Calculations on hole transport in thallium tungstate (space group P-3m1) with r2SCAN + spin-orbit coupling yield a Seebeck coefficient at 600 K and a carrier concentration of 1e+18 cm⁻³ of 744 μV/K, a Seebeck coefficient at 600 K and a carrier concentration of 1e+19 cm⁻³ of 545 μV/K, a Seebeck coefficient at 600 K and a carrier concentration of 1e+20 cm⁻³ of 346 μV/K and a Seebeck coefficient at 600 K and a carrier concentration of 1e+21 cm⁻³ of 143 μV/K. With r2SCAN + spin-orbit coupling, we obtain for hole transport in lead cyanamide (space group Pnma) a Seebeck coefficient at 600 K and a carrier concentration of 1e+18 cm⁻³ of 752 μV/K, a Seebeck coefficient at 600 K and a carrier concentration of 1e+19 cm⁻³ of 554 μV/K, a Seebeck coefficient at 600 K and a carrier concentration of 1e+20 cm⁻³ of 356 μV/K and a Seebeck coefficient at 600 K and a carrier concentration of 1e+21 cm⁻³ of 165 μV/K. Calculations on CB electrons in strontium dialuminate (space group Pmn21) with HSE06 + spin-orbit coupling yield a Seebeck coefficient at 600 K and a carrier concentration of 1e+18 cm⁻³ of -474 μV/K, a Seebeck coefficient at 600 K and a carrier concentration of 1e+19 cm⁻³ of -280 μV/K and a Seebeck coefficient at 600 K and a carrier concentration of 1e+20 cm⁻³ of -111 μV/K. Calculations on electrons in HgCdTe2 (space group I-42d) with r2SCAN + spin-orbit coupling (remark: The undoped crystal's own electrons and holes change the coefficient by 10 μV/K or more up to 10¹⁸ per cm³ at 600 K and up to 10¹⁸ at 900 K, and the second set's often at heavier doping and lower temperature too. Those values hang on the gap, and on giving electrons and holes the same relaxation time. r2SCAN usually makes a gap too narrow. HSE06 gives these bands a gap of 0.48 eV) yield a Seebeck coefficient at 600 K and a carrier concentration of 1e+18 cm⁻³ of -122 μV/K and a Seebeck coefficient at 600 K and a carrier concentration of 1e+19 cm⁻³ of -77 μV/K. Calculations on CB electrons in rubidium aluminum sulfate (space group P-3m1) with HSE06 + spin-orbit coupling yield a Seebeck coefficient at 600 K and a carrier concentration of 1e+18 cm⁻³ of -499 μV/K, a Seebeck coefficient at 600 K and a carrier concentration of 1e+19 cm⁻³ of -303 μV/K and a Seebeck coefficient at 600 K and a carrier concentration of 1e+20 cm⁻³ of -128 μV/K. Calculations on CB electrons in CaMg2P2 (space group P-3m1) with HSE06 + spin-orbit coupling yield a Seebeck coefficient at 600 K and a carrier concentration of 1e+18 cm⁻³ of -632 μV/K, a Seebeck coefficient at 600 K and a carrier concentration of 1e+19 cm⁻³ of -434 μV/K, a Seebeck coefficient at 600 K and a carrier concentration of 1e+20 cm⁻³ of -240 μV/K and a Seebeck coefficient at 600 K and a carrier concentration of 1e+21 cm⁻³ of -78 μV/K. Calculations on holes in Er2O2Se (space group P-3m1) with r2SCAN + spin-orbit coupling yield a Seebeck coefficient at 600 K and a carrier concentration of 1e+18 cm⁻³ of 582 μV/K, a Seebeck coefficient at 600 K and a carrier concentration of 1e+19 cm⁻³ of 385 μV/K, a Seebeck coefficient at 600 K and a carrier concentration of 1e+20 cm⁻³ of 198 μV/K and a Seebeck coefficient at 600 K and a carrier concentration of 1e+21 cm⁻³ of 72 μV/K. With HSE06 + spin-orbit coupling, we obtain for CB electrons in Ag4CdGe2S7 (space group Cc) a Seebeck coefficient at 600 K and a carrier concentration of 1e+18 cm⁻³ of -378 μV/K, a Seebeck coefficient at 600 K and a carrier concentration of 1e+19 cm⁻³ of -192 μV/K and a Seebeck coefficient at 600 K and a carrier concentration of 1e+20 cm⁻³ of -62 μV/K. With r2SCAN + spin-orbit coupling, we obtain for CB electrons in AsBa2BiCa2O (space group I4mm) (remark: The undoped crystal's own electrons and holes change the coefficient by 10 μV/K or more up to 10¹⁹ per cm³ at 600 K and up to 10¹⁹ at 900 K, and the second set's often at heavier doping and lower temperature too. Those values hang on the gap, and on giving electrons and holes the same relaxation time. r2SCAN usually makes a gap too narrow. HSE06 gives these bands a gap of 0.39 eV) a Seebeck coefficient at 600 K and a carrier concentration of 1e+18 cm⁻³ of -109 μV/K, a Seebeck coefficient at 600 K and a carrier concentration of 1e+19 cm⁻³ of -216 μV/K and a Seebeck coefficient at 600 K and a carrier concentration of 1e+20 cm⁻³ of -92 μV/K. Calculations on electrons in ZnS2 (space group Pa-3) with HSE06 + spin-orbit coupling yield a Seebeck coefficient at 600 K and a carrier concentration of 1e+18 cm⁻³ of -680 μV/K, a Seebeck coefficient at 600 K and a carrier concentration of 1e+19 cm⁻³ of -482 μV/K, a Seebeck coefficient at 600 K and a carrier concentration of 1e+20 cm⁻³ of -288 μV/K and a Seebeck coefficient at 600 K and a carrier concentration of 1e+21 cm⁻³ of -118 μV/K. Calculations on hole transport in La3N5W (space group I4/mcm) with r2SCAN + spin-orbit coupling (remark: The undoped crystal's own electrons and holes change the coefficient by 10 μV/K or more up to 10¹⁸ per cm³ at 900 K, and the second set's often at heavier doping and lower temperature too. Those values hang on the gap, and on giving electrons and holes the same relaxation time. r2SCAN usually makes a gap too narrow. HSE06 gives these bands a gap of 1.57 eV) yield a Seebeck coefficient at 600 K and a carrier concentration of 1e+18 cm⁻³ of 743 μV/K, a Seebeck coefficient at 600 K and a carrier concentration of 1e+19 cm⁻³ of 545 μV/K, a Seebeck coefficient at 600 K and a carrier concentration of 1e+20 cm⁻³ of 348 μV/K and a Seebeck coefficient at 600 K and a carrier concentration of 1e+21 cm⁻³ of 159 μV/K. With HSE06 + spin-orbit coupling, we obtain for hole transport in BiKO2 (space group C2/c) a Seebeck coefficient at 600 K and a carrier concentration of 1e+18 cm⁻³ of 676 μV/K, a Seebeck coefficient at 600 K and a carrier concentration of 1e+19 cm⁻³ of 479 μV/K, a Seebeck coefficient at 600 K and a carrier concentration of 1e+20 cm⁻³ of 285 μV/K and a Seebeck coefficient at 600 K and a carrier concentration of 1e+21 cm⁻³ of 122 μV/K. Calculations on CB electrons in sodium tetrathiostannate (space group P-421c) with r2SCAN + spin-orbit coupling yield a Seebeck coefficient at 600 K and a carrier concentration of 1e+18 cm⁻³ of -454 μV/K, a Seebeck coefficient at 600 K and a carrier concentration of 1e+19 cm⁻³ of -261 μV/K and a Seebeck coefficient at 600 K and a carrier concentration of 1e+20 cm⁻³ of -99 μV/K. Calculations on CB electrons in Hg3Se2Te (space group Cc) with r2SCAN + spin-orbit coupling (remark: The undoped crystal's own electrons and holes change the coefficient by 10 μV/K or more up to 10¹⁸ per cm³ at 300 K, up to 10¹⁹ at 600 K and up to 10¹⁹ at 900 K, and the second set's often at heavier doping and lower temperature too. Those values hang on the gap, and on giving electrons and holes the same relaxation time. r2SCAN can close a real gap. HSE06 gives these bands a gap of 0.01 eV) yield a Seebeck coefficient at 600 K and a carrier concentration of 1e+18 cm⁻³ of -55 μV/K, a Seebeck coefficient at 600 K and a carrier concentration of 1e+19 cm⁻³ of -84 μV/K and a Seebeck coefficient at 600 K and a carrier concentration of 1e+20 cm⁻³ of -49 μV/K. With HSE06 + spin-orbit coupling, we obtain for CB electrons in N3ScW (space group R3c) a Seebeck coefficient at 600 K and a carrier concentration of 1e+18 cm⁻³ of -632 μV/K, a Seebeck coefficient at 600 K and a carrier concentration of 1e+19 cm⁻³ of -435 μV/K, a Seebeck coefficient at 600 K and a carrier concentration of 1e+20 cm⁻³ of -244 μV/K and a Seebeck coefficient at 600 K and a carrier concentration of 1e+21 cm⁻³ of -104 μV/K. With r2SCAN + spin-orbit coupling, we obtain for hole transport in BaCu2S4Si (space group I222) a Seebeck coefficient at 600 K and a carrier concentration of 1e+18 cm⁻³ of 531 μV/K, a Seebeck coefficient at 600 K and a carrier concentration of 1e+19 cm⁻³ of 335 μV/K, a Seebeck coefficient at 600 K and a carrier concentration of 1e+20 cm⁻³ of 154 μV/K and a Seebeck coefficient at 600 K and a carrier concentration of 1e+21 cm⁻³ of 43 μV/K. With r2SCAN + spin-orbit coupling, we obtain for CB electrons in Sn2Te5 (space group C2/m) (remark: The undoped crystal's own electrons and holes change the coefficient by 10 μV/K or more up to 10¹⁸ per cm³ at 300 K, up to 10¹⁹ at 600 K and up to 10²⁰ at 900 K, and the second set's often at heavier doping and lower temperature too. Those values, of which some even have their sign reversed, hang on the gap, and on giving electrons and holes the same relaxation time. r2SCAN usually makes a gap too narrow. HSE06 gives these bands a gap of 0.32 eV) a Seebeck coefficient at 600 K and a carrier concentration of 1e+18 cm⁻³ of 14 μV/K, a Seebeck coefficient at 600 K and a carrier concentration of 1e+19 cm⁻³ of -193 μV/K, a Seebeck coefficient at 600 K and a carrier concentration of 1e+20 cm⁻³ of -161 μV/K and a Seebeck coefficient at 600 K and a carrier concentration of 1e+21 cm⁻³ of -90 μV/K. With r2SCAN + spin-orbit coupling, we obtain for holes in Ba2Zn2ClF7 (space group P21/m) a Seebeck coefficient at 600 K and a carrier concentration of 1e+18 cm⁻³ of 812 μV/K, a Seebeck coefficient at 600 K and a carrier concentration of 1e+19 cm⁻³ of 614 μV/K, a Seebeck coefficient at 600 K and a carrier concentration of 1e+20 cm⁻³ of 415 μV/K and a Seebeck coefficient at 600 K and a carrier concentration of 1e+21 cm⁻³ of 218 μV/K. With HSE06 + spin-orbit coupling, we obtain for hole transport in BiInTe (space group Pnma) a Seebeck coefficient at 600 K and a carrier concentration of 1e+18 cm⁻³ of 44 μV/K, a Seebeck coefficient at 600 K and a carrier concentration of 1e+19 cm⁻³ of 340 μV/K, a Seebeck coefficient at 600 K and a carrier concentration of 1e+20 cm⁻³ of 180 μV/K and a Seebeck coefficient at 600 K and a carrier concentration of 1e+21 cm⁻³ of 48 μV/K. With r2SCAN + spin-orbit coupling, we obtain for CB electrons in Bi3O7Sb (space group P-1) a Seebeck coefficient at 600 K and a carrier concentration of 1e+18 cm⁻³ of -650 μV/K, a Seebeck coefficient at 600 K and a carrier concentration of 1e+19 cm⁻³ of -452 μV/K, a Seebeck coefficient at 600 K and a carrier concentration of 1e+20 cm⁻³ of -258 μV/K and a Seebeck coefficient at 600 K and a carrier concentration of 1e+21 cm⁻³ of -89 μV/K. Calculations on hole transport in In2SSn (space group I-42d) with r2SCAN + spin-orbit coupling (remark: The undoped crystal's own electrons and holes change the coefficient by 10 μV/K or more up to 10¹⁹ per cm³ at 300 K, up to 10²⁰ at 600 K and up to 10²⁰ at 900 K, and the second set's often at heavier doping and lower temperature too. Those values, of which some even have their sign reversed, hang on the gap, and on giving electrons and holes the same relaxation time. r2SCAN can close a real gap. HSE06 gives these bands a gap of 0.25 eV) yield a Seebeck coefficient at 600 K and a carrier concentration of 1e+18 cm⁻³ of -61 μV/K, a Seebeck coefficient at 600 K and a carrier concentration of 1e+19 cm⁻³ of -3 μV/K, a Seebeck coefficient at 600 K and a carrier concentration of 1e+20 cm⁻³ of 229 μV/K and a Seebeck coefficient at 600 K and a carrier concentration of 1e+21 cm⁻³ of 134 μV/K. With r2SCAN + spin-orbit coupling, we obtain for hole transport in zirconium disulfide (space group P63mc) (remark: The undoped crystal's own electrons and holes change the coefficient by 10 μV/K or more up to 10¹⁸ per cm³ at 900 K, and the second set's often at heavier doping and lower temperature too. Those values hang on the gap, and on giving electrons and holes the same relaxation time. r2SCAN usually makes a gap too narrow. HSE06 gives these bands a gap of 1.77 eV) a Seebeck coefficient at 600 K and a carrier concentration of 1e+18 cm⁻³ of 662 μV/K, a Seebeck coefficient at 600 K and a carrier concentration of 1e+19 cm⁻³ of 464 μV/K, a Seebeck coefficient at 600 K and a carrier concentration of 1e+20 cm⁻³ of 268 μV/K and a Seebeck coefficient at 600 K and a carrier concentration of 1e+21 cm⁻³ of 102 μV/K. Calculations on hole transport in Ge2N3Na (space group Cmc21) with HSE06 + spin-orbit coupling yield a Seebeck coefficient at 600 K and a carrier concentration of 1e+18 cm⁻³ of 813 μV/K, a Seebeck coefficient at 600 K and a carrier concentration of 1e+19 cm⁻³ of 614 μV/K, a Seebeck coefficient at 600 K and a carrier concentration of 1e+20 cm⁻³ of 416 μV/K and a Seebeck coefficient at 600 K and a carrier concentration of 1e+21 cm⁻³ of 221 μV/K. With r2SCAN + spin-orbit coupling, we obtain for hole transport in α-niobium oxyphosphate a Seebeck coefficient at 600 K and a carrier concentration of 1e+18 cm⁻³ of 825 μV/K, a Seebeck coefficient at 600 K and a carrier concentration of 1e+19 cm⁻³ of 626 μV/K, a Seebeck coefficient at 600 K and a carrier concentration of 1e+20 cm⁻³ of 428 μV/K and a Seebeck coefficient at 600 K and a carrier concentration of 1e+21 cm⁻³ of 232 μV/K.